Computed values

1. Ga<sub>5</sub>Mg (space group R32, #155): PBEsol density of states within about 0.2 eV of the Fermi level 0.346 states/eV per atom, Drude plasma energy (mean over directions) 9.668 eV, Drude plasma energy (in the basal plane) 9.585 eV, Drude plasma energy (along c) 9.832 eV, resistivity times mean free path, ρλ (mean over directions) 7.113 10⁻¹⁶ Ω m², resistivity times mean free path, ρλ (in the basal plane) 7.174 10⁻¹⁶ Ω m²
2. Rh2In3 (space group P-3m1): HSE06 density of states within about 0.2 eV of the Fermi level 0.533 states/eV per atom
3. Pt2Cu (space group C2/c), on the lattice of Al2Cu: HSE12 density of states within about 0.2 eV of the Fermi level 0.675 states/eV per atom
4. WNb3Si3Ge (space group Pm): HISS density of states within about 0.2 eV of the Fermi level 0.345 states/eV per atom
5. B<sub>3</sub>Nb<sub>2</sub> (space group Imm2, #44): r2SCAN-L density of states within about 0.2 eV of the Fermi level 0.509 states/eV per atom
6. NPdZr<sub>2</sub> (space group R-3m, #166): r2SCAN density of states within about 0.2 eV of the Fermi level 0.693 states/eV per atom, mean Fermi velocity 3.282 10⁵ m/s, Drude plasma energy (mean over directions) 4.072 eV, Drude plasma energy (in the basal plane) 4.544 eV, resistivity times mean free path, ρλ (mean over directions) 12.03 10⁻¹⁶ Ω m², resistivity times mean free path, ρλ (in the basal plane) 9.713 10⁻¹⁶ Ω m²
7. AgIn2BiS2 (space group I-4m2): HSE06 density of states within about 0.2 eV of the Fermi level 0.099 states/eV per atom
8. AuB (space group P4/nmm): PBEsol+SOC density of states within about 0.2 eV of the Fermi level 0.315 states/eV per atom, mean Fermi velocity 5.961 10⁵ m/s
9. Co2TaAl3 (space group Cmmm): r2SCAN density of states within about 0.2 eV of the Fermi level 0.648 states/eV per atom
10. Al<sub>3</sub>MnRh<sub>2</sub> (space group P4/mmm, #123), (110) biaxial strain, ε = +1%: r2SCAN+SOC density of states within about 0.2 eV of the Fermi level 0.291 states/eV per atom, largest spin moment on one atom 3.033 μB, largest orbital moment on one atom, in size 0.003 μB
11. WTiSi3C5 (space group P3m1): PBEsol+SOC (remark: doubtful: the cell's symmetry or starting geometry may have kept it from a lower structure) density of states within about 0.2 eV of the Fermi level 0.318 states/eV per atom
12. Ag<sub>2</sub>AuZn (space group P4/mmm, #123): HSE06 density of states within about 0.2 eV of the Fermi level 0.236 states/eV per atom, mean Fermi velocity 13.46 10⁵ m/s, shear modulus (Hill average) 31.38 GPa, Young's modulus (Hill average) 85.63 GPa, elastic constant C11 128.7 GPa, elastic constant C12 102.9 GPa